DFT results

wurtzite GaN with In on 16.7% of the cation sites, stress-free, one quasi-random Ga40In8N48 cell by GGA-PBEsol (remark: not checked against measurements) => thickness-mode electromechanical coupling coefficient kt² 1.9 %
wurtzite GaN:Hf with 6.25% cation-site substitution and 2.08% of cation sites vacant for charge compensation, fully relaxed, single Ga44Hf3N48 SQS by r2SCAN+rVV10 (remark: not checked against measurements) => thickness-mode electromechanical coupling coefficient kt² 2.4 %
Gd-substituted wurtzite AlN (16.7% cation-site substitution), film orientation (0001), +1% biaxial strain, Al40Gd8N48 simulation cell, one quasi-random structure by GGA-PBEsol (remark: the same calculation in r2SCAN+rVV10 missed its lab check) => thickness-mode electromechanical coupling coefficient kt² 11.4 %
wz-AlN:Zn,Hf with 8.33% Zn and 8.33% Hf as percentages of all cation sites, film orientation (0001), +3% biaxial strain, Al40Zn4Hf4N48 simulation cell, one quasi-random structure by r²SCAN (remark: the same calculation in r2SCAN+rVV10 missed its lab check) => thickness-mode electromechanical coupling coefficient kt² 18.4 %
Cd-substituted wurtzite ZnO (50% cation-site substitution), fully relaxed, single Zn24Cd24O48 SQS by HSE (remark: not checked against measurements) => thickness-mode electromechanical coupling coefficient kt² 11.3 %
wurtzite AlN:Si with 6.25% cation-site substitution and 2.08% of cation sites vacant for charge compensation, film orientation (0001), 0% biaxial strain, Al44Si3N48 simulation cell, one quasi-random structure by r²SCAN (remark: the same calculation in r2SCAN+rVV10 missed its lab check) => thickness-mode electromechanical coupling coefficient kt² 6.5 %
wurtzite Al0.67Sc0.33N:Si with 12.5% cation-site substitution and 4.17% of cation sites vacant for charge compensation, fully relaxed, single Al24Sc16Si6N48 SQS by LDA (remark: the same calculation in r2SCAN+rVV10 missed its lab check) => thickness-mode electromechanical coupling coefficient kt² 19.2 %
wurtzite Al0.75Sc0.25N with La on 12.5% of the cation sites, stress-free, one quasi-random Al30Sc12La6N48 cell by HSE (remark: the same calculation in r2SCAN+rVV10 missed its lab check) => thickness-mode electromechanical coupling coefficient kt² 14.2 %
Ga-substituted wurtzite Al0.75Sc0.25N (16.7% cation-site substitution), film orientation (0001), +1% biaxial strain, Al28Sc12Ga8N48 simulation cell, one quasi-random structure by r2SCAN+rVV10 (remark: this method missed its lab check) => thickness-mode electromechanical coupling coefficient kt² 16.8 %
wz-AlN:Mg,Mo with 12.5% Mg and 4.17% Mo as percentages of all cation sites, fully relaxed, single Al40Mg6Mo2N48 SQS by r2SCAN+rVV10 (remark: this method missed its lab check) => thickness-mode electromechanical coupling coefficient kt² 10.6 %
Sb-substituted wurtzite GaN (33.3% cation-site substitution), fully relaxed, single Ga32Sb16N48 SQS by LDA (remark: not checked against measurements; functionals disagree widely) => thickness-mode electromechanical coupling coefficient kt² 1.1 %
wurtzite AlN with B on 4.17% of the cation sites, (0001) film at +2% biaxial strain, one quasi-random Al46B2N48 cell by r²SCAN (remark: the same calculation in r2SCAN+rVV10 missed its lab check) => thickness-mode electromechanical coupling coefficient kt² 10.6 %
In-substituted wurtzite GaN (25% cation-site substitution), fully relaxed, single Ga36In12N48 SQS by GGA-PBEsol (remark: not checked against measurements) => thickness-mode electromechanical coupling coefficient kt² 2.2 %
wz-Al0.75Sc0.25N:Zn,Hf with 2.08% Zn and 2.08% Hf as percentages of all cation sites, fully relaxed, single Al34Sc12HfZnN48 SQS by r²SCAN (remark: the same calculation in r2SCAN+rVV10 missed its lab check) => thickness-mode electromechanical coupling coefficient kt² 14.7 %
wurtzite AlN with La on 16.7% of the cation sites, (0001) film at +3% biaxial strain, one quasi-random Al40La8N48 cell by r2SCAN+rVV10 (remark: this method missed its lab check) => thickness-mode electromechanical coupling coefficient kt² 8.2 %
wurtzite Al0.67Sc0.33N with In on 2.08% of the cation sites, stress-free, one quasi-random Al31Sc16InN48 cell by LDA (remark: the same calculation in r2SCAN+rVV10 missed its lab check) => thickness-mode electromechanical coupling coefficient kt² 25.7 %
wz-AlN:Ca,Ge with 16.7% Ca and 16.7% Ge as percentages of all cation sites, fully relaxed, single Al32Ca8Ge8N48 SQS by HSE (remark: the same calculation in r2SCAN+rVV10 missed its lab check) => thickness-mode electromechanical coupling coefficient kt² 4.4 %
wurtzite ZnO with Si on 2.08% of the cation sites and compensating vacancies on 2.08% of the cation sites, stress-free, one quasi-random Zn46SiO48 cell by HSE (remark: not checked against measurements) => thickness-mode electromechanical coupling coefficient kt² 7.0 %
Gd-substituted wurtzite AlN (33.3% cation-site substitution), film orientation (0001), 0% biaxial strain, Al32Gd16N48 simulation cell, one quasi-random structure by LDA (remark: the same calculation in r2SCAN+rVV10 missed its lab check) => thickness-mode electromechanical coupling coefficient kt² 12.2 %